DFT results

## Pb5SnS3Te3 in P3m1, no. 156, -1.2% axial strain in the [0001] direction
DFT-HSE06 results
computed band gap: 0.72 eV

## RhCuAl4 in C2/m, no. 12
MACE-MPA-0 (machine-learned potential) results
lowest zone-center optical phonon frequency (negative if imaginary): 71.61 cm⁻¹

## MgSn5O6 in P4mm, no. 99, (001) in-plane biaxial strain of +2%, no out-of-plane cell relaxation
r2SCAN+D3(BJ) results
computed band gap: 0.94 eV

## Zr5Ge3 in P63/mcm, no. 193, under 6 GPa pressure
DFT-r2SCAN results
volume change: -4.201 %

## FeS in P-6m2, no. 187
LDA (VWN) results
remark: not the ground state
mean density of states in a window of roughly ±0.2 eV centred on E_F: 1.079 states/eV per atom
mean magnitude of the group velocity on the Fermi surface: 2.593 10⁵ m/s
spin polarization around the Fermi energy: -31.81 %
largest atomic spin magnetic moment: 1.956 Bohr magnetons
experiment: FeS (hexagonal): ordered moment 4 μB (for Fe, neutron diffraction)

## Pb3SnCd2Te6 in P3m1, no. 156
DFT-HSE06 results
unit-cell parameter a: 4.492 Å
lattice constant c: 21.86 Å
crystal density: 7.524 g/cc
mean NN distance: 3.134 Å

## V6PdSn in P3, no. 143
DFT-r2SCAN results
mean atomic volume: 14.3 Å3/atom

## Ag2HgSiSTe3 in Cm, no. 8
DFT-r2SCAN results
hole effective mass (harmonic mean over directions): 0.229 m₀